Simulation summary

rhombohedral LaAlO3 [R-3c], Cu on Al's site
functional: DD-RSH-CAM
remark: this charge state isn't settled
distance from the Cu atom to its nearest neighbour, O (charge -1): 1.98 Å
displacement of the Cu atom from the lattice site (charge -1): 0.00 Å
distance from the Cu atom to its nearest neighbour, O (charge -2): 2.10 Å
displacement of the Cu atom from the lattice site (charge -2): 0.00 Å

YAG (Y3Al5O12), Cu_Al, on the 16a site with 6 O neighbours at a mean 1.92 Å
functional: DD-RSH-CAM
distance from the Cu atom to its nearest neighbour, O (charge +2): 1.88 Å
displacement of the Cu atom from the lattice site (charge +2): 0.16 Å
distance from the Cu atom to its nearest neighbour, O (charge +1): 1.90 Å
displacement of the Cu atom from the lattice site (charge +1): 0.09 Å
distance from the Cu atom to its nearest neighbour, O (charge 0): 1.97 Å
displacement of the Cu atom from the lattice site (charge 0): 0.00 Å